DFT results

reaction Ru(EtCp)(dmpd)* → Ru(cyclo[C(CHCH3)CHCHCHCH])(dmpd)* + H* on Ru(0001) precovered with 7.5 NH per nm², 1.59 nm² cell, dmpd: 2,4-dimethylpentadienyl by rev-vdW-DF2 (remark: this method missed its lab check on clean surfaces' barriers; any barrier to entering the layer is left out) => ETS − E(gas-phase reactant) 0.02 eV
the gas-phase dissociation As(O)H⁺ (rearranged) → AsH + O⁺ by ωB97M-V//ωB97X-D3(BJ) (remark: not checked against measurements) => ΔE_diss(0 K) 10.30 eV
vacuum-separated HfO2 (110) slab containing 8 cation layers and constructed from the monoclinic structure (space group P21/c), at -3% biaxial strain, bare by r2SCAN+rVV10 (remark: not checked against measurements) => bulk in-plane stress parallel to the 5.09 Å cell axis at the film's strain (negative if compressive) -8.31 GPa, in-plane stress σ orthogonal to the 5.09 Å cell vector (bulk reference at the same strain, + tensile, − compressive) -15.34 GPa, σ12 magnitude for bulk material strained to match the film (axis 1 along the 5.09 Å cell edge, axis 2 in-plane) 0.80 GPa, surface excess stress parallel to the cell edge of length 5.09 Å (positive values indicate tension) -3.92 N/m, diagonal component of the surface stress tensor perpendicular to the 5.09 Å lattice vector (tension taken as positive) 0.69 N/m, absolute off-diagonal component of the surface stress tensor, with one axis along the 5.09 Å cell edge 0.67 N/m
rutile SnO2, iron replacing tin (Fe_Sn), charge +1, spin 3/2, about D2h symmetry, nucleus: O with 1 Fe at 1.90 Å and 2 Sn at 2.12 to 2.15 Å, 1.9 Å from the atom with the most spin, mean of 4 alike by DD-PBE0 on HSE06 geometries (remark: the ground state is unsure) => ¹⁷O Fermi contact term -5.52 MHz, uniaxial hyperfine constant b of the oxygen-17 nucleus (A∥ = a + 2b) 6.27 MHz, ¹⁷O NQCC 7.61 MHz, Voronoi spin population of the atom -0.008 electrons
rutile TiO2–GeO2 with (001) superlattice ordering, 1 and 3 cation planes in turn, stress-free, space group Cmmm by PBEsol (remark: not checked against measurements) => lowest Γ-point optical phonon frequency (12-atom cell, no LO-TO splitting) 114 cm^-1, highest zone-centre optical phonon frequency in the 12-atom cell without LO-TO splitting 809 cm^-1
an O vacancy in amorphous In2O3, 180-atom sample no. 3 by r2SCAN (remark: a learned potential made the glass; not checked against measurements; the RPA puts such levels lower in energy) => energy of the conduction band minimum relative to the (+2/0) transition level, between each charge state's most favourable site -0.65 eV
free-standing (01-12)-cut membrane of corundum-structured Al2O3 (R-3c) comprising 8 cationic layers, indexed on a 4.8 × 4.8 × 13.0 Å cell, with 2 HF taken up on each face per 24 Å² cell by one-shot HSE06 on r2SCAN+rVV10 orbitals and geometries (remark: not checked against measurements; sensitive to the arrangement of H; the k-mesh can miss a band edge) => Eea relative to the bulk conduction-band edge (mean of both sides) 2.52 eV
COOH* → CO* + OH* step on ruthenium/silicon-terminated CsCl-type RuSi(110) by optB88-vdW//rev-vdW-DF2 (remark: the same calculation in rev-vdW-DF2 missed its lab check) => activation energy from the adsorbed reactant 0.36 eV
one Ca atom on free-standing monolayer 1H-MoS2 with a vacancy of one Mo and all its six S neighbours by HSE06+rVV10 on r2SCAN+rVV10 geometries (remark: not checked against measurements; the empty opening is metastable; leaving the opening costs more) => activation energy for penetration of the sheet from the site where it lands 0.54 eV
monolayer SnTe (SnS type), at +4% strain along the zigzag axis with the other axis held, in a form with no polar shift, on the polar form's lattice by PBEsol (remark: not checked against measurements; it has no polar well) => total-energy difference E − E(polar) 0.06 meV per 4-atom cell
the gas-phase dissociative ionization e⁻ + Sb(CF3) → Sb⁺ + CF3 + 2 e⁻ by PBE0-D3(BJ)//ωB97X-D3(BJ) (remark: not checked against measurements; an atom's spin-orbit lowering may be too small) => minimum energy thermochemically required for the reaction at 0 K 10.73 eV
one Li atom on free-standing monolayer h-BN with a Stone-Wales defect, where it lands from below by r2SCAN+rVV10 (remark: this method missed its lab check; the atom heals the defect) => h above the central plane of the sheet -3.45 Å
aqueous reaction in which the ClO⁻ anion oxidizes the germanium–silicon bond of the SiGe model cluster GeH2(SiH3)-SiH3, 3 further explicit waters, etchant at 1 mol/L, one-step oxidation by PBE0-D3(BJ)/SMD//B3LYP-D4 (remark: this method missed its lab check; the change with temperature is unreliable; ωB97M-V's barriers for Ge and SiGe are far above those from measured etch rates) => log10 k (Eyring, per bond, k in s⁻¹, 80 °C, 1 M etchant) 3.9
reaction in which HO2⁻ in water oxidizes the silicon–silicon bond of the Si model cluster Si(OH)3-SiH3, 2 further explicit waters, etchant at 1 mol/L, multistep oxidation by r2SCAN-D4/SMD//B3LYP-D4 (remark: this method missed its lab check) => maximum Gibbs energy rise from the reactants or any minimum to a later transition state at 25 °C 28.1 kJ/mol, log10 k (Eyring, per bond, k in s⁻¹, 25 °C, 1 M etchant) 7.9
Al3Sc (Pm-3m), Hf_Al at the (111) APB, with a shift of 1/2[1-10] by r2SCAN (remark: not checked against measurements) => E_seg at the site nearest the fault plane, negative for binding -0.370 eV, minimum segregation energy among sites near the fault, negative if attractive -1.670 eV, change in fault energy per 1% of sites, estimated for a dilute random solid solution -28.7 mJ/m²
bare W(110) slab, reaction Si2Cl6 → Si2Cl6* (between the inhibitors) at a full inhibitor layer of (dimethylamino)trimethylsilane (bound by SiMe3(NMe2) → SiC5H14N* + ½ H2; 2.0 per nm²), 1.48 nm² cell by optB88-vdW//r2SCAN+rVV10 (remark: not checked against measurements; the inhibitors move aside, over an unknown barrier; the top may be a constrained point on the way into the layer) => energy of the transition state with respect to the separated reactants 0.77 eV, energy barrier with respect to the adsorbed state 1.45 eV